Calculated properties

We ran one-shot HSE06 on r²SCAN+rVV10 orbitals and geometries on a vacuum-separated HfO2 (100) slab containing 6 cation planes and constructed from the non-centrosymmetric orthorhombic structure (space group Pca2_1) (polar axis c, with 2 HF taken up on each face per 25 Å² cell) (remark: not checked against measurements) and found that its surface energy γ (mean of both faces, relative to the crystal and free HF at 0 K) is -0.81 J/m2, its relative energy (references: bulk monoclinic P21/c and free HF, 0 K) is -141.7 meV per cation, its bulk energy difference ΔE, parent phase minus monoclinic (P21/c) phase is 71.9 meV per cation and its binding energy per adsorbed HF relative to the pristine film (negative for favorable binding) is -1.848 eV.
When a free-standing (101) film of 5 cation layers cut from tetragonal (P42/nmc) Hf0.5Zr0.5O2 (indexed on a 3.6 × 3.6 × 5.2 Å cell, Hf and Zr in alternate planes, with 1 H2O taken up on each face per 45 Å² cell) is calculated with LDA on r²SCAN+rVV10 geometries (remark: the same calculation in r2SCAN+rVV10 missed its lab check), the surface energy γ (mean of both faces, relative to the crystal and free H2O at 0 K) is 0.72 J/m2 and the binding energy per adsorbed H2O relative to the pristine film (negative for favorable binding) is -2.026 eV.
When a freestanding ZrO2 membrane with (112) faces and 5 cation layers, derived from the tetragonal P42/nmc polymorph (indexed on a 3.6 × 3.6 × 5.2 Å cell, bare, held to its symmetry) is calculated with PBEsol in Quantum ESPRESSO on r²SCAN+rVV10 geometries (remark: not checked against measurements; keeps its phase only while its symmetry is held), the surface energy γ (mean of both faces) is 1.66 J/m2.
We ran r²SCAN+rVV10 on anatase TiO2 (112) (bulk I41/amd, free-standing slab, 6 cation layers) (with 3 H2O taken up on each face per 29 Å² cell) (remark: this method missed its lab check) and found that its surface energy γ (mean of both faces, relative to the crystal and free H2O at 0 K) is -0.67 J/m2 and its binding energy per adsorbed H2O relative to the pristine film (negative for favorable binding) is -1.122 eV.